Calculated properties

At the r2SCAN+rVV10 level, P-3m1 Sb2Te(0001) on P63mc CdS(11-20) shows a smallest cross-interface atomic separation of 3.09 Å and an interface dipole potential step ΔV of -0.561 eV.
According to r2SCAN meta-GGA, a-ZrO₂ with a Pt₃Cu metal gate (remark: a learned potential made the glass) has a work function of the separated electrode of 5.02 eV and a rigid work of separation of 1.63 J/m².
According to r2SCAN+rVV10, cubic CdSe(100) covered by NbIr(110) (remark: this method failed a lab check: work of separation) has a W_sep of 2.50 J/m².
At the r2SCAN+rVV10 level, I-42d AgGaTe2(110) on Cmc21 K2S3(010), fit 2 shows a W_sep of 0.356 J/m², a smallest cross-interface atomic separation of 2.32 Å and an interface dipole potential step ΔV of 1.85 eV.
According to r2SCAN+rVV10, Bi₂Ru₂O₇(110) covered by Na(110) has a W_sep of 1.75 J/m², a smallest cross-interface atomic separation of 2.23 Å and a ΔΦ (Na relative to Bi₂Ru₂O₇) of -1.60 eV.
According to DD-RSH-CAM with spin-orbit coupling, ZnSc2O4 (space group Pnma) has a computed energy band gap of 6.2 eV.
At the r2SCAN+rVV10 level, NbTe₄(100) covered by TiH₂(101) shows a W_sep of 0.839 J/m², a smallest cross-interface atomic separation of 2.40 Å and a ΔΦ (TiH₂ relative to NbTe₄) of -0.731 eV.
At the HSE06+SOC level, In0.125Al0.5625Ga0.3125Sb/GaSb on GaSb(001) shows a conduction band offset (GaSb relative to In₀.₁₂₅Al₀.₅₆₂₅Ga₀.₃₁₂₅Sb) of -0.409 eV, a valence band offset (In₀.₁₂₅Al₀.₅₆₂₅Ga₀.₃₁₂₅Sb relative to GaSb) of -0.197 eV, a computed bandgap of In₀.₁₂₅Al₀.₅₆₂₅Ga₀.₃₁₂₅Sb of 1.19 eV and a computed bandgap of GaSb of 0.589 eV.
According to TASK, thortveitite-type indium disilicate has a computed Eg^dir − Eg (TASK) of 0.00 eV.
According to r2SCAN+rVV10 with HSE06 band edges, SrN₂O₆(100)/GaAs(100) has a valence band offset (SrN₂O₆ relative to GaAs) of -4.58 eV and a conduction band offset (SrN₂O₆ relative to GaAs) of -0.107 eV.
According to r2SCAN+rVV10, Ge(110) covered by KBiS₂(10-14) has a W_sep of 0.666 J/m², a smallest cross-interface atomic separation of 2.32 Å and an interface dipole potential step ΔV of -0.934 eV.
At the r2SCAN+rVV10 with HSE06 band edges level, CsH(100)/cubic La₂O₃(110) shows a valence band offset (CsH relative to La₂O₃) of 0.792 eV and a conduction band offset (CsH relative to La₂O₃) of -0.896 eV.
At the r2SCAN+rVV10 level, ZrCoBi(110) covered by SrMg(110) shows a smallest cross-interface atomic separation of 3.01 Å and an interface dipole potential step ΔV of -0.882 eV.
According to HSE06 hybrid DFT, Mg2ZnO3 (space group P-3m1) has a computed energy band gap of 5.0 eV.
At the r2SCAN+rVV10 level, Pm-3m Cu3Au(100) on I41/a AgTcO4(001) shows a smallest cross-interface atomic separation of 1.90 Å and an interface dipole potential step ΔV of -0.974 eV.
At the r2SCAN+rVV10 level, I4/mmm In(110) on P63/mmc MnTe(10-10) (remark: this method failed a lab check: work of separation) shows a W_sep of 0.662 J/m².